compound  symmetry  functional  remark  result
Mg11Zn4TiS16  I4/mmm  r2SCAN  the magnetic order is undecided  largest atomic moment 1.17 μB; magnetisation 0.03 T; size of the spin polarisation at Fermi level 83 %; lead of parallel spins over the best other order 2 meV per magnetic atom
AlVO3  No. 148  HSE06  -  largest atomic moment 1.50 μB; magnetisation 0.00 T; lead of parallel spins over the best other order -34 meV per magnetic atom
Fe4Sb2O9  No. 55  r²SCANh  -  largest atomic moment 3.94 μB; magnetisation 0.00 T; lead of parallel spins over the best other order -204 meV per magnetic atom
Ba4AgMo5O20  No. 2  r²SCAN+U  the magnetic order is undecided  largest atomic moment 0.46 μB; magnetisation 0.00 T; lead of parallel spins over the best other order -1 meV per magnetic atom